Crystal & Symmetry & Case & Theory & Near-Fermi-level density of states (DOS, window half-width ≈ 0.2 eV) [states/eV per atom] \\
\hline
Sn$_{2}$CuIn & #123 & with the lattice vectors of Ag$_{2}$CuIn & vdW-DF-cx & 0.359 \\
V$_{2}$RhSi$_{2}$ & #127 & - & r2SCAN+D3(BJ)-ATM & 0.694 \\